| compound | case | theory | remark | result |
|---|---|---|---|---|
| pre-reactive complex for gas-phase ligand exchange between WOF₄ and SiH₂Cl₂ to form WH(O)F₃ and SiHCl₂F | singlet spin state | ωB97M-V//ωB97X-D3(BJ) | not checked against measurements | enthalpy relative to the separated reactants at 298 K -29.1 kJ/mol |
| ligand-dissociation step Rh(acac)(CO)₂* → Rh(acac)(CO)* + CO* over Rh(100) | acac: acetylacetonate | RPBE//rev-vdW-DF2 | - | Ea from the adsorbed reactant 0.20 eV; transition-state energy relative to the gas-phase reactant -1.12 eV |
| TaI₅(ads) → TaI₄(ads) + I(ads) on TaSi₂(101̄2) (Si termination, Cl precoverage 7.9 nm⁻²) | slab area 1.53 × 10⁻¹⁴ cm² per cell | optB88-vdW//rev-vdW-DF2 | the same calculation in rev-vdW-DF2 missed its lab check on clean surfaces' barriers; the surface itself rearranges; counts from the reactant's rearranged layer; the top may be too high, as its layer is in a higher form than the reactant's; may include a further rebuilding of the surface; any barrier to entering the layer is left out; only an estimate, as no saddle converged | transition-state energy relative to the gas-phase reactant 0.04 eV |
| hexagonal La₂O₃(0001) with 11.6 HCl nm⁻² adsorbed on the initially clean surface | periodic surface cell, 1.20 nm² in area | HSE06//r2SCAN+rVV10 | a rebuilt layer, which a real surface needn't reach | vacuum level shift relative to the unmodified surface, referenced to the electrostatic potential deep in the slab 1.27 eV |